elementary step Ru(C2H4)Cl(CO)3* + * → RuCl(CO)3* + C2H4* on Ru(0001) | r²SCAN+rVV10//rev-vdW-DF2 (remark: this method puts whole depositions too far uphill; a ligand is bound by another atom than usual) | reaction energy (each species adsorbed separately) -0.62 eV
dissociation of adsorbed Si2H6 into 2 adsorbed SiH3 on Mo(110) at a Cl precoverage of 8.9 nm⁻², slab area 1.12 × 10⁻¹⁴ cm² per cell | optB88-vdW//rev-vdW-DF2 (remark: not checked against measurements; an adsorbed state may be short-lived; the layer rearranges into a higher form than its reference, and a lower one may exist) | reaction energy (each species adsorbed separately) 0.95 eV